Calculated properties

* TaB [Cmcm], Ag substituting for Ta, 1 in 14: MACE-MPA-0 (machine-learned potential) substitution energy E_sub 4.14 eV
* Y3Zn [P4/mmm], Cu substituting for Zn, 1 in 8: r2SCAN substitution energy E_sub 0.42 eV
* BaMgTe2O7 [Ama2], selenium at the oxygen position (site 1 of 5), 1 out of 28: r2SCAN+D3(BJ) (remark: doubtful: it includes the strain energy of another functional's geometry) substitution energy E_sub 3.09 eV
* Cu3Au-type MnPt3, silicon at the manganese position, 1 out of 8: HSE06 (remark: doubtful: it includes the strain energy of another functional's geometry) substitution energy E_sub 0.63 eV
* orthorhombic ZnGeN2 [Pna21], Cu substituting for Zn, 1 in 8: MACE-MPA-0 (machine-learned potential) substitution energy E_sub 1.83 eV
* ordered Cd0.25Hg0.375Zn0.375S [P-4], magnesium at the zinc position (site 1 of 2), 1 out of 6: r2SCAN+D3(BJ)-ATM substitution energy E_sub -1.34 eV
* Cs2Mo3As3 [P-6m2], phosphorus at the arsenic position (site 2 of 2), 1 out of 12: BEEF-vdW (remark: doubtful: it includes the strain energy of another functional's geometry) substitution energy E_sub -0.20 eV
* Th3P4-type zirconium(IV) nitride, manganese at the zirconium position, 1 out of 12: GAM substitution energy E_sub 3.90 eV